Calculated properties

With rev-vdW-DF2, we obtain for the reaction IrCp(CO)2* → IrCp(CO)* + CO* on Al/Ir-terminated IrAl(110) a Ir-C distance in the transition state (breaking bond) of 3.10 Å, a magnitude of the transition state's imaginary frequency (rigid slab) of 28 cm-1, a net Bader charge on the adsorbate in the transition state of -0.74 e and a zero-point correction to the forward barrier of 0.00 eV.
Calculations on P substituting for Si at the coincidence interface of C54 TiSi2(001) with Ru(0001) (most stable site, one solute atom per 0.79 nm², matched at 1:3 surface cells, rotated by 29.9°, Ru strained by 2% and 1.4%, with a the shortest axis and c the longest) with DFT-r2SCAN (remark: an idealized interface, with no sites tried inside the Ru) yield a shortest P-Ti distance from the solute of 2.47 Å, a shortest P-Si distance from the solute of 2.49 Å, a Bader charge of the P solute of -1.18 e and a Voronoi volume of the P solute of 14.1 Å³.
With LAK on r²SCAN geometries, we obtain for an O atom (neighbours Zn at 1.96 Å (which has 3 O), Zn at 2.00 Å (3 O), Zn at 2.08 Å (4 O), In at 2.46 Å (6 O), In at 2.63 Å (6 O); 2.84 Å from the defect) with the most spin in its sphere at an O vacancy (charge +1; the missing O was bonded to 4 Zn; nearest metals Zn at 1.8 Å, Zn at 1.9 Å, Zn at 2.0 Å, Zn at 2.5 Å and Zn at 3.2 Å) in amorphous In-Zn oxide (In:Zn = 1:5) (remark: not checked against measurements; a learned potential made the glass; this form is never the stable one in HSE06) an isotropic ¹⁷O hyperfine coupling of -61.5 MHz, a principal ¹⁷O hyperfine value (smallest in size) of -44.8 MHz, a principal ¹⁷O hyperfine value (middle in size) of -45.2 MHz and a principal ¹⁷O hyperfine value (largest in size) of -94.4 MHz.
With scalar-relativistic PBE0, we obtain for a single gas-phase pair of neutral Ge and Lu atoms (lowest electronic state found, relative to the separate atoms) (remark: not checked against measurements) an interaction energy (0.8 Å apart) of 456.3 eV, an interaction energy (0.9 Å apart) of 277.3 eV, an interaction energy (1 Å apart) of 173.9 eV, an interaction energy (1.1 Å apart) of 110.5 eV, an interaction energy (1.2 Å apart) of 70.49 eV and an interaction energy (1.3 Å apart) of 45.19 eV.
Calculations on near-interface nitrogen vacancy in a-Al₂O₃/a-Si₃N₄ (0.2 Å into the amorphous Si3N4 from interface 2, at a site bonded to 2 Al + 2 Si) with TASK (remark: one site in one model; a metastable level in HSE06; the defect moves or rebonds away from this site; includes a wider rearrangement of the stack; not converged with the cell's size; the same calculation in HSE06 missed its lab check) yield a transition level above valence band of amorphous Si3N4 (+3/+2) of 2.43 eV.
With transition-state theory on ωB97M-V//r²SCAN+rVV10 with a CCSD(T) cluster correction, we obtain for the reaction SiH2Cl* → SiH* + HCl(g) (elimination from an adsorbed fragment; the group's Cl leaves with one of its own H atoms) at the two atoms of one dimer (Ge-SiH2Cl and Ge-H) on otherwise H-covered Si(001)-2×1 (2.36 nm² cell) (remark: not checked against measurements) a log10 of the rate constant of crossing the barrier in s⁻¹ (from the start of the path, 400 °C) of -9.6, a log10 of the rate constant of crossing the barrier in s⁻¹ (from the start of the path, 600 °C) of -4.2, a log10 of the rate constant of crossing the barrier in s⁻¹ (from the start of the path, 800 °C) of -0.8 and a log10 of the rate constant of crossing the barrier in s⁻¹ (from the start of the path, 1000 °C) of 1.5.
With optB88-vdW on rev-vdW-DF2 geometries, we obtain for an ordered monolayer of the thiol C12H23F3S (R-SH → RS* + H*, R = 12,12,12-trifluorododecyl, H* on a surface anion) on bare (0001) surface of α-Al₂O₃ (remark: not checked against measurements; a small difference, which magnifies errors) a reaction energy per added molecule (on going from 2.56 to 3.41 per nm², negative if favourable) of -3.0 eV.
With HSE06 + Boltzmann transport with a constant mean free path, we obtain for Y₃Cu₄Si₄ (Immm, no. 71) (r2SCAN structure, axes a < b < c) (remark: the same calculation in r2SCAN missed its lab check; so anisotropic that a polycrystal's value can lie far from the mean) an ordinary weak-field Hall coefficient at 295 K (negative if electron-like) (field along a) of 2.17 ×10⁻¹⁰ m³/C, an ordinary weak-field Hall coefficient at 295 K (negative if electron-like) (field along b) of 7.59 ×10⁻¹⁰ m³/C, an ordinary weak-field Hall coefficient at 295 K (negative if electron-like) (field along c) of 11.7 ×10⁻¹⁰ m³/C and an ordinary weak-field Hall coefficient at 295 K (negative if electron-like) (averaged over directions) of 7.16 ×10⁻¹⁰ m³/C.